First-principles data

| Formula | Space group | Theory | Result |
|---|---|---|---|
| GaRbBrCl$_{2}$ | P1, No. 1 | DFT-r2SCAN | mean electron mass 0.91 electron masses |
| Cs2SrCaI2Br4 | I4/mmm | DFT-r2SCAN | lowest optical phonon at the zone centre (negative if imaginary) -30.61 cm⁻¹ |
| Mg$_{5}$Cd$_{2}$Se$_{7}$ | R3m, No. 160 | DFT-r2SCAN | lowest optical phonon at the zone centre (negative if imaginary) 22.11 cm⁻¹ |
| monoclinic indium aluminum gallium selenide In$_{2}$AlGaSe$_{4}$ | #8 | PET-MAD-S 1.6 (machine-learned potential) | energy of formation -0.69 eV per atom |